First-principles data

Ti2SiGe3 (C2), +1% uniaxial strain along [001], other dimensions held by PBE → density of states within about 0.2 eV of the Fermi level 0.378 states/eV per atom, energy relative to the unstrained cell 1.105 meV/atom, uniaxial stress, positive in tension 2.781 GPa
S4 V1 Zr1 (No. 187), -0.5% (0001) biaxial strain by PBE+D3(BJ) → density of states within about 0.2 eV of the Fermi level 0.324 states/eV per atom, spin polarisation near the Fermi level -51.88 %, largest spin moment on one atom 0.716 μB, energy relative to the unstrained cell 0.580 meV/atom, mean in-plane stress, positive in tension -1.002 GPa
zirconium cobalt hydride (No. 63) by PBE → density of states within about 0.2 eV of the Fermi level 0.369 states/eV per atom, spin polarisation near the Fermi level 1.47 %, largest spin moment on one atom 0.658 μB
Bi1 Sb1 V3 (No. 166), +0.5% (0001) biaxial strain by PBEsol → density of states within about 0.2 eV of the Fermi level 1.129 states/eV per atom, energy relative to the unstrained cell 0.633 meV/atom, mean in-plane stress, positive in tension 1.000 GPa